Crystal, Symmetry, Case, Theory, Remark, Result
wurtzite GaN, P63mc, "In on Ga's site next to a vacancy of Ga, net spin 1 μB at charge -2 and 0 μB at charge -3", DD-r2SCAN, such values missed their lab check, "vertical optical emission energy, conduction band to defect, charge -2 before capture 0.50 eV; E_opt (vertical), electron photoionization to the conduction band from charge -3 1.72 eV; vertical luminescence energy for valence-band hole capture, initial defect charge -3 1.97 eV; Franck-Condon photoionization energy for hole release from charge -2 3.19 eV"
ZB GaAs, -, "vacancy–tin complex (VAs–SnGa), N↑ − N↓ equivalent to 1 μB at q = +1 and 0 μB at q = 0, higher-lying local minimum at q = +1", HISS, one charge is never the lowest (negative U); such values missed their lab check, "vertical optical emission energy, conduction band to defect, charge +1 before capture 0.31 eV; E_opt (vertical), electron photoionization to the conduction band from charge 0 1.54 eV; vertical luminescence energy for valence-band hole capture, initial defect charge 0 0.18 eV; Franck-Condon photoionization energy for hole release from charge +1 1.41 eV"
4H-SiC, P63mc, "Cl on C's site next to vanadium (V, which isn't a vacancy) on Si's site, on the quasi-cubic site of C and the quasi-cubic site of Si, net spin 3 μB at charge +1 and 2 μB at charge 0", HSE06, the spin is unsure; depends on the cell's size; such energies were too low in their lab check, "vertical optical emission energy, conduction band to defect, charge +1 before capture 0.19 eV; E_opt (vertical), electron photoionization to the conduction band from charge 0 0.93 eV; vertical luminescence energy for valence-band hole capture, initial defect charge 0 2.21 eV; Franck-Condon photoionization energy for hole release from charge +1 2.95 eV"
alpha-quartz SiO2, P3221, "vacancy–carbon complex (VO–CSi), N↑ − N↓ equivalent to 1 μB at q = +1 and 0 μB at q = 0, higher-lying local minimum at q = 0", DD-r2SCAN, one charge is never the lowest (negative U); such values missed their lab check, "vertical optical emission energy, conduction band to defect, charge +1 before capture 2.29 eV; E_opt (vertical), electron photoionization to the conduction band from charge 0 9.33 eV; vertical luminescence energy for valence-band hole capture, initial defect charge 0 1.25 eV; Franck-Condon photoionization energy for hole release from charge +1 8.29 eV"
ordered Hf0.5Zr0.5O2, Pc, "hydrogen–carbon complex (H(i)–C(O)), O site, CN = 2 Hf + 1 Zr, ⟨d⟩ = 2.11 Å, M = 1 μB (q = +2) and 0 μB (q = +1), metastable geometry for q = +1", DD-r2SCAN, it has rearranged away from the named sites; one charge is never the lowest (negative U); such values missed their lab check, "vertical optical emission energy, conduction band to defect, charge +2 before capture 2.43 eV; E_opt (vertical), electron photoionization to the conduction band from charge +1 4.69 eV"